Simulation summary

Within PBE+U, monoclinic KAlVO4 [Cm] is found to have a heat of formation of -2.74 eV/atom. Within PBEsol, β-Sn3N4 is found to have a heat of formation of 0.20 eV/atom. orthorhombic Ag4MnAuO5 [Cmcm] was studied in PBE+U, where its heat of formation equals -0.66 eV/atom. When CuGaSe2 (I-42d) is measured, the formation enthalpy is -316.6 kJ/mol. chalcopyrite CuGaSe2 was studied in r2SCAN (remark: doubtful: it includes the strain energy of another functional's geometry), where its heat of formation equals -0.58 eV/atom. tetragonal Pb2Rh [I4/mcm] was studied in PET-MAD-S 1.6 (machine-learned potential), where its heat of formation equals -0.11 eV/atom. Within r2SCAN, hexagonal HgBe2S3 [P6_3mc] (remark: doubtful: it includes the strain energy of another functional's geometry) is found to have a heat of formation of -0.75 eV/atom. Within PET-OMAD-S (machine-learned potential), hexagonal Ti2NCl [P-6m2] is found to have a heat of formation of -1.28 eV/atom. Within SCAN, trigonal TaW3S4Se4 [P3m1] (remark: doubtful: it includes the strain energy of another functional's geometry) is found to have a heat of formation of -0.73 eV/atom. Within PET-MAD-S 1.6 (machine-learned potential), rhombohedral ordered ZnS0.6Te0.4 [R3m] is found to have a heat of formation of -0.78 eV/atom. Experiment gives ZrS2 (α, P-3m1) a formation enthalpy of -577.39 kJ/mol, or -1.9948 eV/atom (298 K). Within PET-OMAD-S (machine-learned potential), orthorhombic ZrS2 [Pca2_1] is found to have a heat of formation of -1.54 eV/atom. rhombohedral ordered CdSe0.5Te0.5 [R-3m] was studied in SevenNet-0 (machine-learned potential), where its heat of formation equals -0.39 eV/atom. Within PBEsol, tetragonal LaMnAl2 [P4/mmm] is found to have a heat of formation of -0.18 eV/atom.